{"compound": "monoclinic AsSb", "space_group": "P2_1/m, monoclinic", "method": "vdW-DF3-opt1", "density of states within about 0.2 eV of the Fermi level [states/eV per atom]": 0.189, "mean Fermi velocity [10⁵ m/s]": 5.927}
{"compound": "monoclinic SnGe3O8", "space_group": "C2/m, monoclinic", "system": "+1% uniaxial strain parallel to [100]", "method": "r²SCAN", "lattice constant a [Å]": 9.046, "lattice constant b [Å]": 5.931, "lattice constant c [Å]": 4.492, "density [g/cm³]": 6.403, "mean distance to the nearest neighbour [Å]": 1.903, "shortest distance from Ge to its first shell of neighbours [Å]": 1.877}